r2SCAN+rVV10 predicts that TiTa3S6 (Cmcm) (remark: the magnetic order is undecided) has a largest atom-resolved magnetic moment of 0.78 Bohr magnetons, a net magnetization of 0.00 T, an abs(P(EF)) of 55 % and an E(lowest non-FM order) − E(FM) of -3 meV per magnetic atom.